We ran GGA-PBEsol on orthorhombic HgMgSeTe (No. 25) (with the lattice vectors of MgMnSeTe) and found that its directionally averaged hole effective mass (harmonic mean) is 0.165 m_0.